First-principles data

compound	symmetry	theory	result
Zr2Mn12GaSn11	P-6m2, #187	r2SCAN	shear modulus 56 GPa; Young's modulus E 134 GPa
ZnFeSi2O6	C2/c, #15	r2SCAN+U	largest local moment 3.43 μ_B; spontaneous magnetization 0.00 T; energy gain of the FM state over the most stable alternative spin configuration -1 meV per magnetic atom